First-principles data

At the r2SCAN level, Mo substituting for Sb in Zr5Sb3S in P63/mcm (1 in 12) shows a DOS within ~0.4 eV of EF of 0.565 states/eV per atom. According to HSE06, NdGa₆ in P4/nbm has a DOS within ~0.4 eV of EF of 0.169 states/eV per atom, a spin polarization around the Fermi energy of 2.52 % and a largest on-site spin moment of 3.044 μB.